| Formula | Space group | Case | Method | Remark | Result | observed |
|---|---|---|---|---|---|---|
| Al₂Ni₂Y (100) | I4/mmm | film 3.9 angstroms in thickness | r2SCAN | - | workfunction 4.06 eV | - |
| Sn₂InCu | P4/mmm | neutral antisite Sn on the Cu sublattice, 32-atom supercell | r2SCAN | - | density of states N(E) averaged over approximately EF ± 0.4 eV 0.434 states/eV per atom | - |
| AlGa₃P₄ | P1̄ | neutral Ga vacancy defect (site 3 of 3), 32-atom supercell | PBEsol+D3(BJ) | doubtful: the moment doesn't fit the electron count, so bands are partly filled on this k-mesh | net magnetic moment of the simulation cell (spin only) 0.566 μ_B; largest atomic spin magnetic moment 0.066 μ_B | - |
| MoZr₂Ti₂C₅ | R3m | Hf substituting for Zr (site 1 of 2), 1 of 8 replaced | r²SCAN+SOC | - | density of states N(E) averaged over approximately EF ± 0.4 eV 0.242 states/eV per atom | - |
| SnTi₂S₄Te₂ | Cm | - | LDA | - | enthalpy of formation -0.87 eV/atom | - |
| Y2CI2 | P-3m1 | neutral I vacancy, 45-atom cell, from the pure elements | r2SCAN | doubtful: it includes the strain energy of another functional's geometry | formation energy E_f 2.47 eV | - |
| MgCd2Zn2Se5 | R3m | (11-20) surface, 8.3 Å film | HSE06 | - | ionization potential 6.39 eV | - |
| La₈Sb₅S₃ | R3̄m | - | HSE06 | - | K0 64 GPa | - |
| NiCr₄InSe₈ | I4̄m2 | I substituting for Se (next to 3 Cr and 1 Ni), 1 of 16 replaced | OFR2 | doubtful | density of states N(E) averaged over approximately EF ± 0.4 eV 0.343 states/eV per atom; spin polarisation near the Fermi level 74.13 %; net magnetic moment of the simulation cell (spin only) 22.89 μ_B; largest atomic spin magnetic moment 3.071 μ_B | - |
| AuBa₂P (112̄0) | R3̄m | film 13.9 angstroms in thickness | HSEsol+SOC | doubtful: it includes the strain energy of another functional's geometry | surface energy per unit area 0.60 J/m^2 | - |
| GaAl5As4Sb2 | P3m1 | Pb substituting for Al (site 2 of 5), 1 in 20 | PBEsol | doubtful: the moment doesn't fit the electron count, so bands are partly filled on this k-mesh | net magnetic moment of the simulation cell (spin only) 0.556 μ_B; largest atomic spin magnetic moment 0.065 μ_B | - |
| IrCuS₂ (001) | C2/m | film 12.2 angstroms in thickness | r2SCAN | - | calculated minimum vertical band gap 0.823 eV | - |
| Al₄Ni₃Rh (110) | P4/mmm | film 6.1 angstroms in thickness | r2SCAN | - | surface energy per unit area 1.81 J/m^2 | - |
| FeCaPN | P4/nmm | Zr substituting for Ca, 1 of 8 replaced | optB88-vdW | - | density of states N(E) averaged over approximately EF ± 0.4 eV 0.440 states/eV per atom | - |
| Ni₆W₇ (101̄1) | R3̄m | film 8.1 angstroms in thickness | r²SCAN+rVV10 | - | calculated Eg 0.00 eV | - |
| RhPdSe₃ (101̄0) | R3̄ | film 7.3 angstroms in thickness | N12 | doubtful: it includes the strain energy of another functional's geometry | surface energy per unit area 0.53 J/m^2 | - |
| lead selenide (101̄0) | P6₃/mmc | film 14.6 angstroms in thickness | r²SCAN+rVV10 | - | EA 4.25 eV | PbSe (Fm-3m): electron affinity = 4.2 eV |
| Al₄Se₃STe₂ | Cm | - | r2SCAN | - | hole effective mass (harmonic mean over directions) 1.601 m_e; G_Hill 20.24 GPa; Young's modulus (Voigt–Reuss–Hill average) 48.95 GPa; energy of mixing ΔE_mix (reference states: Al₂Se₂Te and Al₂S₂Te, both in space group I41md) 1.105 meV per atom; polycrystalline Poisson's ratio ν (Hill average) 0.209; polycrystalline longitudinal sound velocity 3.836 km s⁻¹ | - |
| Ni₂Fe₂Mn (0001) | R3̄m | film 4.0 angstroms in thickness | MEAM (force field) | - | surface energy per unit area 2.24 J/m^2 | - |
| MgBaS₂ | - | (001) surface slab, about 9 Å thick, orientation given in the ordered crystal's axes, with lead in place of the outermost barium | TASK | - | EA 2.87 eV | - |
| RuTaO₄ | I4₁md | - | LDA | - | density of states N(E) averaged over approximately EF ± 0.4 eV 0.415 states/eV per atom; spin polarisation near the Fermi level -5.53 %; largest atomic spin magnetic moment 0.396 μ_B | - |
| PdPt₄Fe | P4/mmm | - | EAM (force field) | without LO-TO splitting | highest phonon wavenumber at q = 0 (without LO–TO splitting) 227 cm^-1 | - |
| AgCdGaTe3 | Cm | (010) surface, 8.9 Å film | r2SCAN | - | ionization potential 5.36 eV | - |
| stannite Zn2CuGaSe4 | I-42m | - | PBEsol | - | G_Hill 29.46 GPa; Young's modulus (Voigt–Reuss–Hill average) 77.31 GPa; stiffness matrix element C11 93.02 GPa; stiffness matrix element C12 56.43 GPa; stiffness matrix element C13 56.35 GPa; stiffness matrix element C33 93.14 GPa | - |